Formula & Space group & System & Method & Result \\
\hline
yttrium palladium borocarbide & I4/mmm, tetragonal & on the lattice of YNi2B2C & DFT (PBEsol) & nearest-neighbor distance averaged over all atoms 1.824 Å; ⟨d$_{NN}$⟩ (Pd site, 4-fold coordination) 2.098 Å \\
AlMo$_{3}$ & Immm, orthorhombic & +4.5% shear strain between [010] and [001] & r2SCAN meta-GGA & nearest-neighbor distance averaged over all atoms 2.659 Å; d$_{min}$(Al–first shell) 2.718 Å; longest Al bond length in the first coordination shell 3.177 Å \\
HfRe$_{3}$VZr & P6$_{3}$mc, hexagonal & +3% biaxial strain in the (0001) plane, other dimensions held & DFT (PBE) & nearest-neighbor distance averaged over all atoms 2.789 Å; d$_{min}$(Zr–first shell) 3.063 Å; longest Zr bond length in the first coordination shell 3.317 Å \\
NbO$_{8}$Sn$_{2}$Zr & P$\bar{4}$m2, tetragonal & on the lattice of NbZrTi2O8 & DFT (PBEsol) & nearest-neighbor distance averaged over all atoms 2.043 Å; ⟨d$_{NN}$⟩ (Sn site, 4-fold coordination) 2.059 Å \\
MnO$_{4}$Pb & Cmmm, orthorhombic & on the lattice of MnSnO4 & DFT (PBE) & nearest-neighbor distance averaged over all atoms 1.909 Å; ⟨d$_{NN}$⟩ (Pb site, 6-fold coordination) 2.115 Å \\
LaO$_{6}$Pb$_{2}$Ta & C2/m, monoclinic & on the lattice of Ba2LaTaO6 & DFT (PBEsol) & nearest-neighbor distance averaged over all atoms 2.162 Å; ⟨d$_{NN}$⟩ (Pb site, 5-fold coordination) 2.608 Å \\
Co$_{5}$Fe$_{7}$Ni$_{2}$ & Cmmm, orthorhombic & +2.25% shear strain between [100] and [001] & DFT (PBE) & nearest-neighbor distance averaged over all atoms 2.440 Å; d$_{min}$(Ni–first shell) 2.441 Å; longest Ni bond length in the first coordination shell 2.493 Å \\
CrS$_{2}$Se$_{2}$W & P3m1, trigonal & +3.38% shear strain between [11-20] and [0001] & rev-vdW-DF2 & nearest-neighbor distance averaged over all atoms 2.401 Å; d$_{min}$(S–first shell) 2.313 Å; longest S bond length in the first coordination shell 2.413 Å \\
ordered SnMoS$_{3.5}$Se$_{0.5}$ & P3m1, trigonal & +1.5% uniaxial strain along [11-20], other dimensions held & PBE+D3(BJ) & nearest-neighbor distance averaged over all atoms 2.513 Å; d$_{min}$(Mo–first shell) 2.453 Å; longest Mo bond length in the first coordination shell 2.468 Å \\
WO3 & Im-3 & +3.6% shear strain between [001] and [110] & DFT (PBE) & nearest-neighbor distance averaged over all atoms 1.917 Å; d$_{min}$(O–first shell) 1.917 Å; longest O bond length in the first coordination shell 1.918 Å \\
O$_{6}$PbSn$_{2}$Sr & P4/mmm, tetragonal & on the lattice of SrPbRu2O6 & DFT (PBE) & nearest-neighbor distance averaged over all atoms 2.151 Å; ⟨d$_{NN}$⟩ (Sn site, 6-fold coordination) 1.990 Å \\
ordered ZnGa$_{0.5}$Al$_{1.5}$O$_{4}$ & Cm, monoclinic & +2.4% biaxial strain in the (100) plane, other dimensions held & DFT (PBEsol) & nearest-neighbor distance averaged over all atoms 1.935 Å; d$_{min}$(Ga–first shell) 1.856 Å; longest Ga bond length in the first coordination shell 2.031 Å \\
La$_{2}$O$_{6}$PbSn & R$\bar{3}$, rhombohedral & on the lattice of La2PbTiO6 & DFT (PBEsol) & nearest-neighbor distance averaged over all atoms 2.137 Å; ⟨d$_{NN}$⟩ (Sn site, 6-fold coordination) 2.048 Å \\
NaLiS2 & P3m1 & +1.5% biaxial strain in the (0001) plane, other dimensions held & DFT (PBEsol) & nearest-neighbor distance averaged over all atoms 2.459 Å; d$_{min}$(Na–first shell) 2.700 Å; longest Na bond length in the first coordination shell 2.892 Å \\
CPbSiSn & P3m1, trigonal & on the lattice of GeSiCSn & r2SCAN meta-GGA & nearest-neighbor distance averaged over all atoms 2.167 Å; ⟨d$_{NN}$⟩ (Pb site, 4-fold coordination) 2.549 Å \\
manganese distannide & I4/mcm, tetragonal & -2.25% biaxial strain in the (100) plane, other dimensions held & DFT (PBEsol) & nearest-neighbor distance averaged over all atoms 2.681 Å; d$_{min}$(Sn–first shell) 2.721 Å; longest Sn bond length in the first coordination shell 3.431 Å \\
ordered Zr$_{0.25}$Ti$_{0.75}$Si$_{0.75}$Ge$_{0.25}$ & Pm, monoclinic & -4.5% biaxial strain in the (001) plane, other dimensions held & DFT (PBEsol) & nearest-neighbor distance averaged over all atoms 2.416 Å; d$_{min}$(Zr–first shell) 2.517 Å; longest Zr bond length in the first coordination shell 2.843 Å \\
CoTe2 & - & sheet, -1% biaxial strain in its plane & DFT (PBE) & nearest-neighbor distance averaged over all atoms 2.543 Å; distance between the outermost atomic planes 2.950 Å; d$_{min}$(Te–first shell) 2.543 Å; longest Te bond length in the first coordination shell 2.543 Å \\
WSSe & - & sheet, +1.5% biaxial strain in its plane & DFT (PBEsol) & nearest-neighbor distance averaged over all atoms 2.453 Å; distance between the outermost atomic planes 3.208 Å; d$_{min}$(W–first shell) 2.415 Å; longest W bond length in the first coordination shell 2.527 Å \\
B$_{3}$N$_{4}$Sb & P$\bar{6}$m2, hexagonal & on the lattice of AlB3N4 & rev-vdW-DF2 & nearest-neighbor distance averaged over all atoms 1.565 Å; ⟨d$_{NN}$⟩ (Sb site, 3-fold coordination) 1.565 Å \\
Zn2PI & - & sheet & DFT (PBEsol) & nearest-neighbor distance averaged over all atoms 2.392 Å; distance between the outermost atomic planes 3.766 Å; lattice parameter a 4.021 Å; ⟨d$_{NN}$⟩ (I site, 3-fold coordination) 2.751 Å \\
BiN$_{2}$OSb & Cc, monoclinic & +5.4% shear strain between [010] and [001] & DFT (PBEsol) & nearest-neighbor distance averaged over all atoms 2.116 Å; d$_{min}$(N–first shell) 2.100 Å; longest N bond length in the first coordination shell 2.558 Å \\
AsCu$_{6}$Pt & Fm$\bar{3}$m, cubic & on the lattice of PdPtCu6 & DFT (PBE) & nearest-neighbor distance averaged over all atoms 2.633 Å; ⟨d$_{NN}$⟩ (As site, 12-fold coordination) 2.633 Å \\
GeBiSbTe4 & - & two-dimensional (2D) nanosheet, +4.8% biaxial strain in its plane & DFT (PBE) & nearest-neighbor distance averaged over all atoms 3.038 Å; distance between the outermost atomic planes 10.78 Å; d$_{min}$(Ge–first shell) 2.889 Å; longest Ge bond length in the first coordination shell 2.928 Å \\
YIn3N4 & R-3m & on the lattice of YSc3N4 & DFT (PBEsol) & nearest-neighbor distance averaged over all atoms 2.283 Å; ⟨d$_{NN}$⟩ (In site, 6-fold coordination) 2.281 Å \\
Hf$_{3}$NbO$_{8}$ & P$\bar{4}$m2, tetragonal & +1.6% biaxial strain in the (110) plane, other dimensions held & r2SCAN meta-GGA & nearest-neighbor distance averaged over all atoms 2.048 Å; d$_{min}$(Nb–first shell) 2.036 Å; longest Nb bond length in the first coordination shell 2.036 Å \\
Ru3CoNi4 & P2/m & +3.38% shear strain between [001] and [010] & DFT (PBEsol) & nearest-neighbor distance averaged over all atoms 2.493 Å; d$_{min}$(Ru–first shell) 2.491 Å; longest Ru bond length in the first coordination shell 2.600 Å \\
InLa$_{4}$Si$_{4}$Sn & P4/m, tetragonal & on the lattice of La4InSnGe4 & DFT (PBE) & nearest-neighbor distance averaged over all atoms 2.866 Å; average distance from the Si site to its first coordination shell 2.403 Å \\
S$_{2}$Sc$_{2}$Se$_{2}$Zn & Cmm2, orthorhombic & on the lattice of ZnAl2S2Se2 & DFT-LDA & nearest-neighbor distance averaged over all atoms 2.329 Å; ⟨d$_{NN}$⟩ (Sc site, 4-fold coordination) 2.425 Å \\
Ca2AsVO6 & I4/m & on the lattice of Ca2SbVO6 & DFT (PBE) & nearest-neighbor distance averaged over all atoms 2.032 Å; ⟨d$_{NN}$⟩ (As site, 6-fold coordination) 2.109 Å \\
titanium trichloride & - & ultrathin sheet, on the lattice of AlCl3 & DFT (PBE) & nearest-neighbor distance averaged over all atoms 2.423 Å; distance between the outermost atomic planes 2.834 Å; ⟨d$_{NN}$⟩ (Ti site, 6-fold coordination) 2.423 Å \\
PbGeSSe & P4/mmm & on the lattice of PbSnSSe & DFT (PBE) & nearest-neighbor distance averaged over all atoms 3.011 Å; ⟨d$_{NN}$⟩ (Ge site, 6-fold coordination) 3.021 Å \\